crystal & space group & case & theory & remark & ¹⁴N nuclear quadrupole coupling constant [MHz] & Voronoi spin population of the atom [electrons] \\
\hline
wurtzite aluminum nitride & P6$_3$mc, no. 186 & complex of carbon replacing nitrogen and magnesium replacing aluminum, charge 0, spin 1, about Cs symmetry, nucleus: N with 4 Al at 1.87 to 1.92 Å, 3.11 Å from the atom with the most spin, mean of 2 alike & r2SCAN on HSE06 geometries & the ground state is unsure & 0.44 & 0.065 \\